First-principles data

formula; symmetry; case; method; remark; result
second transition state in the aqueous cleavage of the Si-N bond of Si(OH)2-NH in the ring Si(OH)2NH(SiH2NH)2 (a cluster model of silicon nitride) by HF2⁻; -; "3 further explicit waters, etchant at 1 mol/L, associative path; at this point: Si-N breaks"; ωB97M-V/SMD//B3LYP-D4; -; "Wiberg bond order between the central Si and the leaving N 0.22; IAO partial charge of the central Si 1.89 e; partial charge on the leaving nitrogen from intrinsic atomic orbital analysis -0.98 e"
the reaction SiH3I* → SiH2I* + H* on Si-terminated tetragonal WSi2(112); -; -; RPBE//rev-vdW-DF2; "DFT didn't follow the whole path; the reactant is unbound in this method, so this means little"; activation barrier relative to the adsorbed reactant 0.33 eV
elementary step CH3CC* + O* → CH2CC* + OH* on W(110); -; -; rev-vdW-DF2; this method missed its lab check; activation energy E_a (reference: reactants adsorbed separately) 1.72 eV
low-density amorphous InGaZnO4 (5.53 g/cm³); -; In atom (bonded to 6 O at 2.12 to 2.22 Å), quenched structure 6, no defects; r²SCAN; "such values missed their lab check, which had only other elements; a learned potential made the glass"; "C_Q (e²qQ/h) of ¹¹⁵In 142 MHz; quadrupole asymmetry parameter η 0.77"
amorphous In-Ga-Zn oxide (In:Ga:Zn = 2:1:2); -; "O atom (bonded to 1 Ga and 3 Zn; 2.95 Å from the defect) at interstitial H (charge -1; as H on metal; nearest metals Zn at 1.6 Å, In at 2.1 Å, Zn at 2.5 Å, Ga at 2.5 Å and Zn at 3.2 Å)"; r²SCAN; "such values missed their lab check; a learned potential made the glass; usually not the lowest form at this charge; includes a lasting rearrangement of the glass"; "oxygen-17 quadrupolar coupling C_Q -2.26 MHz; quadrupole asymmetry parameter η 0.80"
gaseous AlMe(NMe2)2; -; name: bis(dimethylamido)(methyl)aluminium; ωB97M-V//ωB97X-D3(BJ); not checked against measurements; adiabatic ionisation potential (AIP) 7.54 eV
3C-SiC:Bi (F-43m, [Bi] = 1.5×10²¹ cm⁻³, 3.12% of C sites); -; regularly spaced neutral dopants, constrained to the pristine r2SCAN cell; r²SCAN; not checked against measurements; "average relative lattice constant change expected on relaxing the supercell 1.238 %; relative change in lattice parameter per unit dopant concentration 8.19 Å3; theoretical E_g(strained) − E_g(unstrained) for the dopant-induced lattice strain alone 0.024 eV"
a shorted capacitor of wurtzite Al0.67Sc0.33N (0001) between N-ended VN(111) electrodes; -; 8 cation planes thick, ordered alloy with zigzag chains of the rarer cation, rock-salt VN strained to fit the film, abrupt single-domain model; self-consistent HSE06 on r2SCAN+rVV10 geometries; "the same calculation in HSE06 missed its lab check; an electrode reconstructed; sensitive to spin; a hybrid is unreliable in the metal"; "electron Schottky barrier height with polarization pointing away from the interface 2.84 eV; E_C − E_F at the interface that the polarisation points towards 2.80 eV; hole barrier Φ_h at the interface with negative bound polarization charge 1.26 eV; φ_Bp at the interface where P points from the film into the electrode 1.30 eV"
zb-Al0.67Sc0.33N supercell whose cation sublattice is 8.33% beryllium and whose anion sublattice is 8.33% oxygen; -; fully relaxed Al28Sc16Be4N44O4 supercell, one special quasi-random structure; HSE06 on r2SCAN+rVV10 geometries; not checked against measurements; "VBM position with the wurtzite VBM as zero, anion-aligned -0.28 eV; ΔCBM vs. wurtzite, anion alignment -0.60 eV"
(Al, Li) co-doped anatase TiO2 (1 Al_Ti + 1 Li_i in 16 f.u.); -; minimum-energy configuration among those examined, symmetry C2, at zero applied stress; PBEsol; not checked against measurements; "softest optical mode frequency at Γ (49 atoms per cell, LO-TO splitting not included) 75 1/cm; frequency of the highest zone-center optical mode (49 atoms per cell, no LO/TO splitting) 808 1/cm"
CHC* on O-precovered Ru(0001), 3.9 O nm⁻²; -; lateral cell area: 1.02 nm²; rev-vdW-DF2; -; "net Bader charge of the adsorbate -0.73 e; work function shift upon adsorption -0.09 eV; harmonic ν_max of the adsorbate 3064 1/cm"
Zr5Pb3Sn; P63/mcm; geometry optimized at the r²SCAN level; PBEsol + Boltzmann transport with a constant relaxation time; "the same calculation in r2SCAN missed its lab check on Hall coefficients for a constant mean free path; so anisotropic that a polycrystal's value can lie far from the mean"; "initial slope dρ_H/dB of the ordinary Hall resistivity for B ∥ a at 295 K (negative if electron-like) -3.15 ×10⁻¹⁰ m³/C; ordinary part of the weak-field Hall coefficient at 295 K for H//c (R_H < 0 if electron-like) 9.78 ×10⁻¹⁰ m³/C; direction-averaged ordinary low-field Hall coefficient R_H at 295 K (negative for electrons) 1.16 ×10⁻¹⁰ m³/C"
(101) surface of α-cristobalite SiO2 with a single-silanol density of 4.9 nm⁻²; -; "B atom (in C6H19BHfN3O2; bonded to 2 O, and to O of the surface) of the adsorbed product of the step B-O-H* + Hf(NMe2)4 → B-O-Hf(NMe2)3* + HNMe2 (earlier: BCl3 binds at O-H and loses Cl as HCl, then H2O replaces the grafted group's Cl with OH, releasing HCl (twice)), adsorbed at an areal density of 0.61/nm²"; HSE06 ΔSCF on r2SCAN+rVV10 geometries; "its lab check passed, but had no case like this; the product may have lower forms; less sure, as electrons probably drifted into a level that the hole pulls down"; B 1s binding energy (referenced to the vacuum level of the adsorbate-free surface, calibrated to one measured line) 198.26 eV
a-Ga-Zn-O (Ga:Zn = 1:5) containing an O_i defect; -; at a site where it rests at charge 0 as a peroxide ion, with O bonded to Zn at 2.03 Å, Zn at 2.04 Å, Zn at 2.06 Å, and O bonded to Zn at 1.93 Å, Zn at 2.10 Å, Fermi level at the conduction band minimum, against ½O2; r²SCAN; "a learned potential made the glass; not checked against measurements, and a related check on crystals missed; one site in one model"; "charged-state formation energy (q = 0) 0.51 eV; charged-state formation energy (q = -2) -0.92 eV"
amorphous oxide with a metal composition of In:Ga:Zn = 1:3:6; -; "O atom (neighbours Zn at 1.88 Å (which has 3 O), Zn at 1.97 Å (4 O), Zn at 1.99 Å (4 O), In at 2.25 Å (6 O); 3.62 Å from the defect) at an O vacancy holding one H (charge -1; as H on metal; the missing O was bonded to 1 In and 2 Zn; nearest metals Zn at 1.8 Å, In at 2.1 Å, Zn at 2.8 Å, Zn at 2.8 Å and Zn at 3.0 Å)"; r²SCAN; "not checked against measurements; a learned potential made the glass; it may ionize in a larger cell; metals trap two of the electrons, and in HSE06 such forms are almost never as stable as charge +1; without the cell's charged background, about 0.2 eV higher per unit of positive charge; with the core hole its sign may differ"; "O 1s binding energy shift in the initial-state approximation, relative to the O mean in the pristine film -0.36 eV; O 1s binding energy shift in the initial-state approximation, relative to the same atom without the defect -0.55 eV"
LaIrGe; I41md; geometry optimized at the r²SCAN level; r2SCAN+SOC + Boltzmann transport with a constant mean free path; the same calculation in r2SCAN missed its lab check; "initial slope dρ_H/dB of the ordinary Hall resistivity for B ∥ a at 295 K (negative if electron-like) 6.70 ×10⁻¹⁰ m³/C; ordinary part of the weak-field Hall coefficient at 295 K for H//c (R_H < 0 if electron-like) 0.402 ×10⁻¹⁰ m³/C; direction-averaged ordinary low-field Hall coefficient R_H at 295 K (negative for electrons) 4.60 ×10⁻¹⁰ m³/C"
zinc-blende ZnS(110), with one H2S for each top Zn, a third of them split into SH and H; -; "Hf atom (in C6H18HfN3; bonded to 3 N, and to 2 S of the surface) of the adsorbed product of the step S-H* + Hf(NMe2)4 → S-Hf(NMe2)3* + HNMe2, adsorbed at an areal density of 0.82/nm²"; r2SCAN+rVV10; "the surface is metastable, as it has a lower form; the product may have lower forms"; "minimum Hf–N bond length 2.00 Å; longest Hf-N bond distance 2.04 Å; shortest adsorbate–surface Hf–S distance 2.68 Å; longest adsorbate–surface Hf–S bond 2.72 Å; vertical offset Δz from the highest non-H atom of the pre-adsorption surface 1.9 Å"
an O vacancy in amorphous In-Ga oxide (In:Ga = 1:5); -; 180-atom sample no. 4; HSE06 + transition-state theory with r2SCAN prefactors; "a learned potential made the glass; not checked against measurements; corrected for the glass's own relaxation"; "log10 defect diffusivity (cm²/s), 100 °C, E_F at conduction band minimum, trapping at q = 0 -21.7; log10 defect diffusivity (cm²/s), 200 °C, E_F at conduction band minimum, trapping at q = 0 -17.2; log10 defect diffusivity (cm²/s), 300 °C, E_F at conduction band minimum, trapping at q = 0 -14.2; log10 defect diffusivity (cm²/s), 400 °C, E_F at conduction band minimum, trapping at q = 0 -12.1"
elementary step CH2NCH2CH2N* → CHNCH2CH2N* + H* at the Al/Ni-terminated (110) surface of NiAl; -; -; rev-vdW-DF2; this method missed its lab check; activation barrier relative to the adsorbed reactant 0.82 eV
cubic diamond (carbon); -; hydrogen at an interstitial site complexed with arsenic at a substitutional site (H_i–As_C), minimum-energy configuration at every charge state; HSE06; -; "algebraically smallest eigenvalue of P_ij, the elastic dipole tensor, in the 0 charge state (positive if the crystal expands) 30.8 eV; intermediate eigenvalue of the elastic dipole tensor in charge state 0 (positive for lattice expansion) 45.8 eV; highest principal component of the elastic dipole tensor, P_max (charge state 0, positive for expansion of the host) 45.8 eV"
wurtzite GaN; P63mc; Ge on Ga's site next to a vacancy of Ga, charge +1, spin 3/2, about C1 symmetry, nucleus: Ga with 4 N at 1.93 to 1.94 Å, 1.93 Å from the atom with the most spin; r2SCAN on HSE06 geometries; the ground state is unsure; "e²qQ/h for ⁶⁹Ga 9.54 MHz; net spin within the atom's Voronoi cell -0.005 electrons"
one Ca atom on a free-standing trigonal-prismatic (1H) MoS2 monolayer missing two adjacent S atoms from its upper face; -; -; RPBE on r2SCAN+rVV10 geometries; the same calculation in r2SCAN+rVV10 missed its lab check; "saddle-point energy for passing through, measured from the free-atom limit 2.94 eV; energy at the through-sheet saddle point with respect to an adatom on the defect-free sheet 3.69 eV"
monoclinic HfO2; P21/c; Si on Hf's site, net spin 1 μB at charge +1 and 0 μB at charge 0; r²SCAN; such values missed their lab check; "effective phonon frequency ħΩ for charge state +1 in the +1/0 configuration coordinate diagram 24 meV; relaxation energy in charge state 0, from the equilibrium geometry of charge state +1 1.31 eV; electron–phonon coupling strength (Huang–Rhys factor) in charge state 0, from the geometry of charge state +1 37; effective phonon frequency ħΩ for charge state 0 in the +1/0 configuration coordinate diagram 31 meV; spectral width of the emission at T = 0 K (e⁻ capture, initial q = +1) 0.59 eV"
Mo(110) with 3.6 Cl/nm² on the terrace; -; etch step *MoO2Cl + *Cl → MoO2Cl2(g) (the Mo is an adatom, and takes Cl from the terrace), A = 1.12 nm² per surface cell; rev-vdW-DF2//r2SCAN+rVV10; not checked against measurements; "E_rxn to the isolated products 5.30 eV; reaction energy to the adsorbed products, before desorption 0.50 eV; desorption energy of the product molecule 4.79 eV; reaction energy to the most stable adsorbed product state found 0.36 eV; product desorption energy, starting from its lowest-energy adsorption mode found 4.93 eV"
S* on β-Si3N4(0001) covered with 6.0 NH2 and 6.0 NH per nm²; -; areal density of adsorbates: 0.67 nm⁻²; r2SCAN+rVV10; "not checked against measurements; at best metastable, as a reacted form is lower in r2SCAN+rVV10"; adsorption energy (negative if bound) -1.92 eV
gamma-MoC; P-6m2; r2SCAN structure; PBEsol + Boltzmann transport with a constant relaxation time; the same calculation in r2SCAN missed its lab check on Hall coefficients for a constant mean free path; "initial slope dρ_H/dB of the ordinary Hall resistivity for B ∥ a at 295 K (negative if electron-like) 5.24 ×10⁻¹⁰ m³/C; ordinary part of the weak-field Hall coefficient at 295 K for H//c (R_H < 0 if electron-like) 7.34 ×10⁻¹⁰ m³/C; direction-averaged ordinary low-field Hall coefficient R_H at 295 K (negative for electrons) 5.94 ×10⁻¹⁰ m³/C"
slab model of the monoclinic ZrO2 (100) surface (P21/c, free-standing, 6 cation layers); -; 1 HF adsorbed on each surface per 28 Å² cell; r2SCAN+rVV10; not checked against measurements; "⟨d(F–cation)⟩ for surface F bound to 1 cation 1.97 Å; mean q_Bader of surface F bound to 1 cation -0.74 e; average metal–oxygen bond distance for surface O bonded to 2 cations 1.97 Å; mean QTAIM charge of surface O with 2 nearest-neighbour cations -1.20 e; average metal–oxygen bond distance for surface O bonded to 4 cations 2.22 Å; mean QTAIM charge of surface O with 4 nearest-neighbour cations -1.37 e"
surface reaction SiH4(ads) → SiH3(ads) + H(ads) on CoSi(100) (Co/Si termination, Co precoverage 20.5 nm⁻²); -; lateral cell area: 1.17 nm²; harmonic transition-state theory on rev-vdW-DF2; "this method missed its lab check on clean surfaces' barriers; it may split as it lands; the barrier may be too low, as DFT didn't follow the whole path"; "log10(k_1/s⁻¹), forward step, T = 200 °C 12.6; log10(k_1/s⁻¹), forward step, T = 300 °C 12.6; log10(k_1/s⁻¹), forward step, T = 400 °C 12.6"
cubic indium sesquioxide; -; lithium-for-indium substitution (LiIn), In site with O coordination number 6 and average bond distance 2.19 Å, supercell moment 1 μB for charge -1, 0 μB for charge -2; DD-r2SCAN; "one charge is never the lowest (negative U); the host also self-traps holes; from an extrapolated curve; such barriers missed their lab check, and real ones can be far lower"; classical barrier to hole trapping by the defect in charge state -2, from configuration-coordinate curves 0.24 eV
amorphous oxide with a metal composition of In:Ga:Zn = 4:2:3; -; "Ga atom (with a share of the trapped electrons; neighbours O at 1.89, 1.92 and 1.92 Å; nearest metal Zn at 2.53 Å; 1.62 Å from the defect) at an O vacancy (charge 0; the missing O was bonded to 1 In, 1 Ga and 1 Zn; nearest metals Ga at 1.6 Å, Zn at 1.7 Å, In at 2.3 Å, In at 3.0 Å and Zn at 3.1 Å)"; HSE06 on r2SCAN geometries; "such values missed their lab check; a learned potential made the glass"; "⁷¹Ga NMR quadrupolar coupling parameter C_Q -17.9 MHz; quadrupole asymmetry parameter η 0.73"
O vacancy with added Cl near the amorphous Al2O3/amorphous InGa3Zn2O8 interface; -; depth in a-Al2O3 = 0.7 Å, relative to interface 1; HSE06; "one site in one model; shallow levels aren't counted"; q for E_VBM ≤ E_F ≤ E_CBM in a-InGa3Zn2O8 1 e
aqueous half-reaction [WO(OH)2(H2O)3]²⁺ + e⁻ ⇌ [WO(OH)2(H2O)3]⁺; -; -; LC-ωPBE-D3(BJ)/SMD//B3LYP-D4 with no outer waters and a literature proton hydration energy; "the same calculation in ωB97M-V/SMD missed its lab check; the method's mean absolute error on like measurements is 0.44 V"; standard reduction potential vs. SHE 0.55 V